We ran DFT (r2SCAN) on Sr2EuSbO6 (P21/c) and found that its shear elastic modulus is 65 GPa and its Young's modulus of elasticity is 169 GPa.

When rhombohedral BiAlO3 (R3c) is calculated with r²SCAN+rVV10, the shear elastic modulus is 79 GPa and the Young's modulus of elasticity is 200 GPa.

We ran DFT (r2SCAN) on Pt₆LaB₂ (R3̄m) and found that its shear elastic modulus is 51.9 GPa and its Young's modulus of elasticity is 143 GPa.

When Ga2TeSe2 (I41md) is calculated with DFT (r2SCAN), the shear elastic modulus is 19 GPa and the Young's modulus of elasticity is 45 GPa.

When SnGaCuS₄ (I4̄) is calculated with DFT (r2SCAN), the shear elastic modulus is 26 GPa and the Young's modulus of elasticity is 65 GPa.

We ran r²SCAN+rVV10 on InKTe₂ (I4/mcm) and found that its shear elastic modulus is 14 GPa and its Young's modulus of elasticity is 35 GPa.

We ran r²SCAN+rVV10 on stannite-type HgCu₂GeTe₄ and found that its shear elastic modulus is 22 GPa and its Young's modulus of elasticity is 59 GPa.

When NbCoSi (Pnma) is calculated with DFT (r2SCAN), the shear elastic modulus is 141 GPa and the Young's modulus of elasticity is 352 GPa.

When RuRhO₄ (Cmmm) is calculated with DFT (r2SCAN), the shear elastic modulus is 109 GPa and the Young's modulus of elasticity is 288 GPa.

We ran DFT (r2SCAN) on Ga₄Ag₈Sr (I4/mmm) and found that its shear elastic modulus is 20 GPa and its Young's modulus of elasticity is 56 GPa.

When tetragonal Na3PS4 (P-421c) is calculated with r²SCAN+rVV10, the shear elastic modulus is 10 GPa and the Young's modulus of elasticity is 26 GPa.

When Na₂Ni₃P₂O₁₀H₂ (C2/m) is calculated with r²SCAN+U, the shear elastic modulus is 44 GPa and the Young's modulus of elasticity is 115 GPa.